First-principles data

CoGeF<sub>8</sub> (P2<sub>1</sub>/c)
functional: r2SCAN+U
volume expansion upon Li insertion: 6.7 %
V<sub>avg</sub> for Li intercalation: 6.01 V
avg. E<sub>bind</sub> of interstitial Li: 6.01 eV/atom
lithium uptake in atoms per formula unit: 2
energy of the Li-filled structure relative to competing phases: 53 meV/atom

monoclinic iron orthoniobate (P2/c)
functional: r2SCAN+U
volume expansion upon Li insertion: 11.5 %
V<sub>avg</sub> for Li intercalation: 2.07 V
avg. E<sub>bind</sub> of interstitial Li: 2.07 eV/atom
lithium uptake in atoms per formula unit: 1
energy of the Li-filled structure relative to competing phases: 58 meV/atom

NiCrO<sub>4</sub> (nickel chromate) (Cmcm)
functional: r2SCAN+U
volume expansion upon Li insertion: 3.8 %
V<sub>avg</sub> for Li intercalation: 3.00 V
avg. E<sub>bind</sub> of interstitial Li: 3.00 eV/atom
lithium uptake in atoms per formula unit: 1
energy of the Li-filled structure relative to competing phases: 70 meV/atom

LuYCr<sub>2</sub>O<sub>8</sub> (lutetium yttrium chromium oxide) (I-4m2)
functional: r2SCAN+U
volume expansion upon Li insertion: 5.9 %
V<sub>avg</sub> for Li intercalation: 2.74 V
avg. E<sub>bind</sub> of interstitial Li: 2.74 eV/atom
lithium uptake in atoms per formula unit: 2
energy of the Li-filled structure relative to competing phases: 99 meV/atom

YFeF<sub>6</sub> (yttrium iron fluoride) (R-3)
functional: r2SCAN+U
volume expansion upon Li insertion: -4.1 %
V<sub>avg</sub> for Li intercalation: 3.11 V
avg. E<sub>bind</sub> of interstitial Li: 3.11 eV/atom
lithium uptake in atoms per formula unit: 1
energy of the Li-filled structure relative to competing phases: 92 meV/atom

MgCo<sub>2</sub>V<sub>2</sub>O<sub>8</sub> (magnesium cobalt vanadium oxide) (C2/m)
functional: r2SCAN+U
volume expansion upon Li insertion: 0.3 %
V<sub>avg</sub> for Li intercalation: 2.36 V
avg. E<sub>bind</sub> of interstitial Li: 2.36 eV/atom
energy of the Li-filled structure relative to competing phases: 41 meV/atom
mean potential for lithium intercalation: 2.36 V

CoAl<sub>2</sub>F<sub>9</sub> (cobalt aluminum fluoride) (P-3m1)
functional: r2SCAN+U
volume expansion upon Li insertion: -3.6 %
V<sub>avg</sub> for Li intercalation: 4.55 V
avg. E<sub>bind</sub> of interstitial Li: 4.55 eV/atom
lithium uptake in atoms per formula unit: 1
energy of the Li-filled structure relative to competing phases: 67 meV/atom

SrMn(PO<sub>4</sub>)<sub>2</sub> (C2/c)
functional: r2SCAN+U
volume expansion upon Li insertion: 6.5 %
V<sub>avg</sub> for Li intercalation: 3.54 V
avg. E<sub>bind</sub> of interstitial Li: 3.54 eV/atom
lithium uptake in atoms per formula unit: 1
energy of the Li-filled structure relative to competing phases: 29 meV/atom